Computed values

Calculations on BaSrPdPtH8 in Cm with MACE-MPA-0 (machine-learned potential) yield a bulk modulus of 34 GPa.